First-principles data

Calculations on the (100) surface of β-RbCrCl3 (C2/m) (12.0 Å film) with r²SCAN (remark: not the ground state) yield an E_surf of 0.1 J m-2.
With N12-SX, we obtain for a (0001)-oriented Cs2CeCl6 surface (#164) (12.0 Å film) an ionisation energy of 7.8 eV.